Calculated properties

ordered Hf0.5Ti0.5O2 (space group I-4m2, tetragonal), (100) slab, film 7.8 angstroms in thickness / hybrid DFT (HSE06) / CBM depth below vacuum 3.25 eV
RuIr5 (space group C2/m, monoclinic), (010) slab, film 8.1 angstroms in thickness / DFT (LDA) / surface energy σ 3.57 J/m²
WNbS2Se2 (space group P3m1, trigonal), Bi_{Se} center (next to 3 Nb), 25% Bi substitution / DFT (r2SCAN) / density of states N(E) averaged over approximately EF ± 0.4 eV 0.289 states/eV per atom
In2AlNSb2 (space group P3m1, trigonal), (11-20) slab, film 6.2 angstroms in thickness / DFT (PBEsol) / mean nearest-neighbor separation 2.353 Å / film thickness measured between the outermost atomic centers 5.273 Å / closest atom–atom distance 1.801 Å